Sc2InO (R-3m) by PBEsol => compression modulus 109 GPa